Computed values

a-InGaZnO4 (low density, 5.53 g/cc), O atom (bonded to 2 Ga and 1 Zn; 3.69 Å from the defect) at interstitial H (charge -1; as H on metal; nearest metals Zn at 1.6 Å, Ga at 2.0 Å, Zn at 3.0 Å, Zn at 3.1 Å and In at 3.2 Å) by HSE06 on r²SCAN geometries (remark: such values missed their lab check; a learned potential made the glass; usually not the lowest form at this charge) => NQCC C_Q for ¹⁷O 4.39 MHz
amorphous oxide of In and Zn in the atomic ratio 1:3, O atom (bonded to 2 In and 2 Zn; to 3 In and 2 Zn without the defect; 2.78 Å from the defect) at an O vacancy (charge +2; the missing O was bonded to 1 In and 3 Zn; nearest metals Zn at 2.0 Å, Zn at 2.3 Å, In at 2.6 Å, Zn at 2.7 Å and Zn at 3.3 Å) by LAK on r²SCAN geometries (remark: such values missed their lab check; a learned potential made the glass) => NQCC C_Q for ¹⁷O 2.44 MHz